DFT results

At the r²SCAN level, ordered ScSe₀.₅S₀.₅ in R3̄m shows a formation energy of -2.01 eV/atom. At the r²SCAN level, Nb3VS10 in Pm (remark: doubtful) shows a mean electron effective mass of 0.46 m_e. At the WC level, ordered Cd₀.₅Hg₀.₅O in R3̄m shows a calculated band gap of 0.44 eV. According to HSE06, CeLiGe in P63/mmc (remark: doubtful: the run may have ended in a false, metastable or unconverged electronic or spin state) has a volume of 21.3 Å³/atom. According to r²SCAN, NaZrS₂ in R3̄m has a volume of 19.8 Å³/atom. At the LDA level, BaInPdCd in R3m shows a calculated band gap of 0.00 eV. According to rVV10, InGaBr6 in C2 has a volume of 30.0 Å³/atom. According to rev-vdW-DF2, Ir₂CoAl₄ in R3̄m has a formation energy of -0.76 eV/atom. At the HSE06 level, Fe3Ge in Fm-3m (+3% biaxial strain in the (110) plane) (remark: doubtful: the cells may be in different spin or electronic states, so their differences needn't come from the stated change) shows a lowest optical phonon at the zone centre (negative if imaginary) of 152.5 cm⁻¹. According to PBEsol+SOC, TbMn2Si2 in I4/mmm (remark: not the ground state) has a net magnetic moment of 1.87 μB/atom. Measurements on it find a saturation moment per atom of 1.12 μB (ThCr2Si2 type, powder, 4.2 K, at 20 kOe, Faraday method). According to AM05, ordered Sr₀.₅Ca₀.₅Te₃ in P4̄ has a formation energy of -0.78 eV/atom. At the optB88-vdW level, CuCo₅ in P6̄2m shows a volume of 10.9 Å³/atom.